Calculated properties

## Bi2RuSc3Y3 (P31m, no. 157)
DFT-PBEsol results
DOS within ~0.4 eV of EF: 0.946 states/eV per atom

## RuW2HfO8 (Cmm2, no. 35), N incorporated on the O sublattice (site 1 of 4), 1 in 16
DFT-HSE06 results
DOS within ~0.4 eV of EF: 0.133 states/eV per atom

## Zn4Y3Sr (P4/mmm, no. 123), neutral Y vacancy (site 3 of 3), 32-atom cell
DFT-HSE06 results
DOS within ~0.4 eV of EF: 0.536 states/eV per atom

## TaWS4 (P-6m2), neutral W vacancy, 24-atom cell
optB88-vdW results
DOS within ~0.4 eV of EF: 0.661 states/eV per atom

## ordered FeSi0.75Ge0.25 (Im-3m, no. 229)
DFT-r2SCAN results
remark: doubtful
DOS within ~0.4 eV of EF: 0.487 states/eV per atom

## NbCs2ClI5 (I4mm, no. 107), neutral I vacancy (site 2 of 2), 36-atom cell
HISS results
DOS within ~0.4 eV of EF: 0.293 states/eV per atom

## Co6IrTi (P4/mmm, no. 123), Pt incorporated on the Ir sublattice, 1 in 4
DFT-r2SCAN results
remark: doubtful
DOS within ~0.4 eV of EF: 0.859 states/eV per atom
spin polarisation of the electronic states near the Fermi level: -60.46 %
total magnetic moment per cell: 38.9 Bohr magnetons
max. atomic spin moment ms: 1.885 Bohr magnetons

## Hf2Zn (I4/mmm)
N12 results
DOS within ~0.4 eV of EF: 0.727 states/eV per atom

## CdO (Fm-3m), Er substituting for Cd, 1 in 16
LDA+U+SOC results
DOS within ~0.4 eV of EF: 0.070 states/eV per atom
total magnetic moment per cell: 2.7 Bohr magnetons
max. atomic spin moment ms: 2.664 Bohr magnetons
highest atom-resolved orbital moment mL in absolute value: 3.886 Bohr magnetons

## MoPt2Si3 (Pmc21), Mn substituting for Pt (5-fold site), 25% Mn
DFT-r2SCAN results
DOS within ~0.4 eV of EF: 0.259 states/eV per atom
spin polarisation of the electronic states near the Fermi level: -22.77 %
total magnetic moment per cell: 2.902 Bohr magnetons
max. atomic spin moment ms: 3.032 Bohr magnetons

## 9R-barium ruthenate (R-3m, no. 166), N incorporated on the O sublattice (site 1 of 2), 1 in 18
DFT-r2SCAN results
DOS within ~0.4 eV of EF: 0.493 states/eV per atom

## AuBa8N2 (P-1, no. 2), P incorporated on the N sublattice, 1 in 6
HSE03 results
DOS within ~0.4 eV of EF: 0.815 states/eV per atom

## Al2CuSe4 (P-42m, no. 111), neutral Se vacancy, 28-atom cell
DFT-HSE06 results
DOS within ~0.4 eV of EF: 0.344 states/eV per atom

## W3TaN4 (C2, no. 5)
DFT-HSE06 results
DOS within ~0.4 eV of EF: 0.267 states/eV per atom
mixing energy relative to WN and TaN in the I41md structure: -2.741 meV per atom

## Ag3Sr2BaO6 (C2/m, no. 12)
DFT-PBEsol results
DOS within ~0.4 eV of EF: 0.170 states/eV per atom

## Al10IrCuCo8 (P2/m, no. 10)
DFT-r2SCAN results
DOS within ~0.4 eV of EF: 0.411 states/eV per atom
mixing energy relative to Co4CuAl5 and Co4IrAl5 in the R-3m structure: -2.689 meV per atom

## ScHf5N5 (P-1), O substituting for N (site 2 of 3), 1 in 15
r2SCAN+SOC results
DOS within ~0.4 eV of EF: 0.318 states/eV per atom

## Ga2Ni5Sb (I4/mmm, no. 139), neutral Ga on the Sb site, 32-atom cell
DFT-PBEsol results
DOS within ~0.4 eV of EF: 0.562 states/eV per atom

## Pt4Y2Ge3Si (P-4m2, no. 115), neutral Ge vacancy (4-fold site), 30-atom cell
r2SCAN+rVV10 results
DOS within ~0.4 eV of EF: 0.463 states/eV per atom

## AlCu3Te4 (I-42m, no. 121), neutral Al vacancy, 32-atom cell
DFT-r2SCAN results
DOS within ~0.4 eV of EF: 0.633 states/eV per atom

## IrRuLaB2 (I-4m2, no. 119), Mn incorporated on the Ru sublattice, 11.1% Mn
r2SCAN+SOC results
DOS within ~0.4 eV of EF: 0.385 states/eV per atom

## TiMn2Al (P4/mmm), Co substituting for Mn, 1 in 16
DFT-r2SCAN results
remark: doubtful
DOS within ~0.4 eV of EF: 0.580 states/eV per atom
spin polarisation of the electronic states near the Fermi level: -21.73 %
total magnetic moment per cell: 26.78 Bohr magnetons
max. atomic spin moment ms: 2.729 Bohr magnetons

## NaBa3Ta2O9 (P-3m1), neutral Na-on-Ba antisite (site 1 of 2), 30-atom cell
PBEsol+SOC results
DOS within ~0.4 eV of EF: 0.700 states/eV per atom

## Au2YMg2 (I4/mmm, no. 139), Cu incorporated on the Au sublattice, 1 in 10
MS0 results
DOS within ~0.4 eV of EF: 0.507 states/eV per atom

## Ga12PtY4 (Im-3m, no. 229), Ge incorporated on the Ga sublattice (9-fold site), 1 in 24
DFT-HSE06 results
remark: doubtful
DOS within ~0.4 eV of EF: 0.249 states/eV per atom

## Ti2Hf2MoC5 (R-3m), neutral Hf vacancy, 40-atom cell
r2SCAN+SOC results
DOS within ~0.4 eV of EF: 0.273 states/eV per atom

## Bi5Cu2O12 (C2/m, no. 12), neutral Bi vacancy (site 2 of 3), 38-atom cell
DFT-r2SCAN results
remark: doubtful
DOS within ~0.4 eV of EF: 0.221 states/eV per atom
total magnetic moment per cell: 6.993 Bohr magnetons
max. atomic spin moment ms: 0.966 Bohr magnetons

## CuURbS3 (Cmcm, no. 63), Cl incorporated on the S sublattice (5-fold site), 1 in 18
DFT-PBEsol results
DOS within ~0.4 eV of EF: 0.990 states/eV per atom
spin polarisation of the electronic states near the Fermi level: 97.47 %
total magnetic moment per cell: 13 Bohr magnetons
max. atomic spin moment ms: 1.954 Bohr magnetons

## ZrWC2 (P3), V substituting for Zr (6-fold site), 1 in 9
r2SCAN+SOC results
DOS within ~0.4 eV of EF: 0.384 states/eV per atom

## cubic Laves phase Cr2Ti, Sb incorporated on the Ti sublattice, 12.5% Sb
HLE17 results
DOS within ~0.4 eV of EF: 0.968 states/eV per atom

## V5B2C (I4/mcm, no. 140), Ti incorporated on the vanadium sublattice (8-fold site), 10% Ti
rMS-RPBEl results
DOS within ~0.4 eV of EF: 0.532 states/eV per atom

## Sn2Ru3Sc (P-3m1, no. 164), neutral Sn vacancy (site 2 of 3), 36-atom cell
r2SCAN-L results
remark: doubtful
DOS within ~0.4 eV of EF: 0.742 states/eV per atom